{"compound": "K3Nb2O9Ta", "space_group": "#65", "system": "+1% uniaxial strain along [010]", "method": "DFT-PBEsol", "maximum distance from Nb to its first-shell neighbors [angstrom]": 2.000, "mean strain normal to the load axis [%]": -0.258}